First-principles data

compound, space group, system, measured, method, remark, result
EuFSbZn, P4/nmm, [001]–[100] shear strain: +2.25%, -, HSE06, -, maximum spin magnetic moment on a single atom 6.719 Bohr magnetons
CuNdSn3, I4mm, -, -, PBEsol, not the ground state, maximum spin magnetic moment on a single atom 3.291 Bohr magnetons
CoMn3, P4/nmm, -, -, LDA, doubtful, maximum spin magnetic moment on a single atom 0.000 Bohr magnetons
Mn6STe5, R3, uniaxial strain ε = -0.8% along [11-20], -, LDA, -, maximum spin magnetic moment on a single atom 4.229 Bohr magnetons
Mg6MnO8, Fm-3m, +0.5% uniaxial strain along [001], -, PBEsol, -, "maximum spin magnetic moment on a single atom 2.750 Bohr magnetons; E_MCA (positive: easy axis, negative: easy plane) 0.000 meV atom⁻¹; magnetocrystalline anisotropy energy density (positive for an easy axis) 0.001 MJ/m³; strain energy per atom 0.128 meV atom⁻¹; uniaxial stress σ (positive in tension) 1.145 GPa"
Mn2ClI5, Amm2, -, -, HSE06, -, maximum spin magnetic moment on a single atom 4.259 Bohr magnetons
Eu2SeSnTe2, Immm, -, -, r2SCAN, -, maximum spin magnetic moment on a single atom 6.541 Bohr magnetons
Cl6GaRu, R-3, "(0001) biaxial strain, ε = -3%", -, r2SCAN, -, maximum spin magnetic moment on a single atom 0.744 Bohr magnetons; strain energy per atom 9.519 meV atom⁻¹; mean in-plane normal stress in the tension-positive convention -2.641 GPa
cubic perovskite rubidium manganese trichloride, -, -, "RbMnCl3 (phase not stated): ordered moment 4.2 μB (for Mn, 4.2 K, from (102) magnetic line, neutron diffraction)", HSE06, -, maximum spin magnetic moment on a single atom 4.537 Bohr magnetons
α-oxygen, -, initial structure: C2/c, -, DD-r2SCANH, -, maximum spin magnetic moment on a single atom 0.869 Bohr magnetons
B2CoO6Sr2, C2/m, -, -, HSE06, -, maximum spin magnetic moment on a single atom 2.744 Bohr magnetons
MnO4Ti, P21/c, "(001) biaxial strain, ε = -2%", -, PBEsol, -, maximum spin magnetic moment on a single atom 2.243 Bohr magnetons; strain energy per atom 10.55 meV atom⁻¹; mean in-plane normal stress in the tension-positive convention -8.767 GPa
CoSn, Pm-3m, on the lattice of CoAl, -, r2SCAN-L, doubtful, maximum spin magnetic moment on a single atom 0.016 Bohr magnetons
Gd3O3Sb, C2/m, -, -, HISS, not the ground state, maximum spin magnetic moment on a single atom 6.929 Bohr magnetons
B2NiO6Si, R-3, -, -, PBEsol, -, maximum spin magnetic moment on a single atom 1.604 Bohr magnetons
CaFeN2Sr, C2/m, "uniaxial strain ∥ [100]: -2.25%, transverse dimensions constant", -, MS2, -, maximum spin magnetic moment on a single atom 2.642 Bohr magnetons